Computed values

| Formula | Space group | Case | Functional | Remark | Result |
|---|---|---|---|---|---|
| BeTe | F-43m | in tension along [111], other stresses relaxed | r2SCAN | not checked against measurements | engineering tensile strain at peak stress 12.5 % |
| adsorbate-free Ir(111) | - | Cl atom (in Cl2MoO; bonded to Mo, and to Ir of the surface) of the adsorbed product of the step MoO2Cl2 → MoOCl2* + O*, surface coverage 0.98 nm⁻² | PBEsol ΔSCF on r2SCAN+rVV10 geometries | not checked against measurements; the product may have lower forms | Cl 2p3/2 BE shift (after adding the work function of the surface without adsorbates, reference: Cl attached to Mo in MoO₂Cl₂ vapor) -2.21 eV |
| CdTe (F-43m) with P on 6.25% of the Te sites (9.0×10²⁰ cm⁻³) | - | periodic array of neutral dopants, at the undoped r2SCAN+rVV10 lattice, no spin-orbit coupling | r2SCAN | not checked against measurements | Fermi level position below the valence band maximum 0.183 eV; energy difference between the conduction band edge and the Fermi level (Ec − EF) 1.341 eV |
| zincblende GaP | F4̄3m, #216 | complex formed by Mg at the Ga position and a P vacancy, charge 0, atom: P with 3 Ga at 2.33 to 2.34 Å and 1 Mg at 2.49 Å, 2.5 Å from the defect | r2SCAN ΔSCF | such values missed their lab check, which had only other elements; one k-point can split like atoms by about 0.3 eV | P 2p core-level binding energy shift from the defect-free crystal -0.58 eV; P 2p BE shift due to initial-state effects, relative to the perfect lattice -0.64 eV; screening contribution to the P 2p binding-energy shift with respect to the pristine crystal 0.06 eV |
| Si(001)-2×1 surface without adsorbates | - | band of the As-H stretch of AsH2 bonded to Si (the lower in wavenumber of 2 such; one mode per cell) at the reacting site after the step AsH3(g) → AsH2* + H* (at the two atoms of one dimer (bare Si and bare C)), simulation cell of 2.4 nm² | PBEsol | the product may have lower forms | ν̃_harm 2038 cm^-1 |
| amorphous In-Ga-O with In:Ga = 1:2 | - | Ga atom (bonded to 4 O; 3.66 Å from the defect) at an O vacancy holding one H (charge -1; as H on metal; the missing O was bonded to 1 In and 2 Ga; nearest metals Ga at 1.7 Å, Ga at 1.9 Å, In at 2.2 Å, In at 3.2 Å and Ga at 3.5 Å) | HSE06 on r2SCAN geometries | such values missed their lab check; a learned potential made the glass; the structure isn't a minimum in HSE06; metals trap two of the electrons, and in HSE06 such forms are almost never as stable as charge +1 | nuclear quadrupole coupling constant C_Q of ⁷¹Ga -10.2 MHz |
| amorphous In-Ga-Zn oxide (In:Ga:Zn = 2:1:2) | - | Zn atom (bonded to 4 O; 3.70 Å from the defect) at an O vacancy holding two H (charge 0; as two H on metals; the missing O was bonded to 1 In, 1 Ga and 1 Zn; nearest metals Ga at 1.7 Å, Zn at 2.1 Å, In at 2.2 Å, Zn at 3.4 Å and Ga at 3.5 Å) | r2SCAN | not checked against measurements; a learned potential made the glass; with the core hole its sign may differ | ΔEB(Zn 1s, initial state) with respect to the pristine-film Zn average 0.04 eV; Zn 1s binding energy shift without final-state effects, relative to the same atom in the absence of the defect -0.09 eV |
| product complex of the gas-phase protolysis RuCp2 + CH3CH2OH → Ru(CH3CH2O)Cp + CpH | - | S = 0 | ωB97X-D3(BJ) | - | distance between the Ru and C atoms whose bond is broken in the reaction 2.12 Å; Mayer bond order for the ruthenium–carbon bond that undergoes cleavage in the reaction 2.46; distance between the H and O atoms whose bond is broken in the reaction 2.19 Å; Mayer bond order for the hydrogen–oxygen bond that undergoes cleavage in the reaction 0.00; Ru–O distance (bond formed in the reaction) 2.04 Å; Ru–O Mayer BO (bond made in the reaction) 0.65 |
| dimerized diamond(100)-(2×1) surface with a full monolayer of F, one per dimer atom | - | etch step F(g) → F (on the site's own C), with the surface's C-C parted (the first reaction of F• near the C-C back bond of (*C)2(*CF)CF), cell area 1.01 nm² | r2SCAN+rVV10 | this method missed its lab check on barriers; another bond may react more easily; semilocal DFT tends to lower or remove radicals' barriers | barrier height measured from the adsorbed state 2.26 eV; saddle-point energy relative to the separated reactants 2.15 eV; Eb,rev 1.10 eV |
| Si vacancy near the interface of an Al₂O₃ layer on 4H-SiC(0001) | - | 5.9 Å into the 4H-SiC from interface 1, the Si face, (0001), of 4H-SiC against Al2O3, at a site bonded to 4 C, Fermi level at the VBM of 4H-SiC, against Si | HSE06 | one site in one model; not checked against measurements | ΔHf (q = -1) 9.52 eV; ΔHf (q = -2) 11.93 eV; ΔHf (q = -3) 14.62 eV; ΔHf (q = -4) 17.78 eV |
| aqueous reaction of H₂SO₅ with GeH₂(OH)-GeH₃ (a model cluster for germanium) that oxidizes the Ge–Ge bond | - | 3 extra waters included explicitly, relative to the preassociated etchant at 1 M, multistep oxidation path | ωB97M-V/SMD//B3LYP-D4 | this method missed its lab check | electronic energy of the reactant complex relative to the isolated reactants -49.2 kJ mol⁻¹; relative electronic energy of TS1 (Ge–O bond forming, separated reactants = 0) -17.1 kJ mol⁻¹; electronic energy change from the separated reactants to the first intermediate (adduct) -32.8 kJ mol⁻¹; electronic energy of the second saddle point (H transfer) relative to the separated-reactant asymptote -21.5 kJ mol⁻¹; E_elec rel. to isolated reactants (2nd intermediate, adduct) -33.2 kJ mol⁻¹; ΔE_elec of the product complex vs. separated reactants -441.5 kJ mol⁻¹ |
| amorphous-phase Ta₂O₅ | - | reaction Ta-O + H2S → Ta-SH + H-O of one molecule with one Ta-O bond, one typical bond, r = 1.87 Å, θ(Ta–O–Ta) = 135°, nearest neighbors of attacked Ta: 6 O, of leaving O: 2 Ta | PBE0-D3(BJ) on r2SCAN+rVV10 geometries | the same calculation in r2SCAN+rVV10 missed its lab check on reaction energies; a learned potential made the glass; other bonds change too; the search is unsure in glasses with a metal; the molecule splits at another bond first; the attacked bond doesn't fully break | reaction energy relative to the gas-phase molecule and the pristine glass (negative = exothermic) 1.23 eV |
| gaseous RhOI2 | - | name: diiodooxorhodium | binary-encounter-Bethe (BEB) theory on G0W0 levels//ωB97X-D3(BJ) | not checked against measurements | total electron-impact ionization cross section Q_ion(70 eV) 17.2 Å²; total electron-impact ionization cross section Q_ion(100 eV) 16.3 Å²; total electron-impact ionization cross section Q_ion(200 eV) 12.7 Å²; total electron-impact ionization cross section Q_ion(500 eV) 7.38 Å²; total electron-impact ionization cross section Q_ion(1000 eV) 4.46 Å² |
| N₂H₄ + F → NH₂NH + HF reaction with all species adsorbed on Pt(111) | - | - | harmonic transition-state theory on RPBE//rev-vdW-DF2 | - | log10 of the reverse rate coefficient in s⁻¹ per surface site at 300 °C, for unit coverages of the reacting species 8.7 |
| AlTi₂C | P6₃/mmc, #194 | interstitial vanadium diffusion | r2SCAN | not checked against measurements | in-plane migration barrier, (001) plane 0.49 eV; upper-bound activation energy for migration in three dimensions 5.37 eV; highest saddle-point energy along the V diffusion path relative to bulk V 2.42 eV |
| MgO | Fm3̄m, #225 | complex formed by Ga at the Mg position and an O vacancy, lowest formation energy configuration for each q | r2SCAN | not checked against measurements | lowest principal value of the elastic dipole tensor for q = +1, EF = E_VBM (positive = expansive) -0.9 eV; second-largest principal value of the elastic dipole tensor Pij at q = +1 with the Fermi level at the valence band edge (positive sign for expansion) 2.7 eV; highest principal component of the elastic dipole tensor, P_max (charge state +1, Fermi level at the valence band maximum, positive for expansion of the host) 2.7 eV |